Simulation summary

* TiTaPtAl5 (space group P4/mmm): r2SCAN V/N 15.6 Å³ per atom
* MgZrRhZn (space group F-43m, no. 216): LDA V/N 16.1 Å³ per atom